First-principles data

ordered In₀.₅Ga₀.₅S₀.₂₅Se₀.₇₅ (Pm) by HSE06+D3(BJ) -> computed energy band gap 1.4 eV
Nb3Pt4 (I4/mmm) by HSE06 -> computed energy band gap 0.0 eV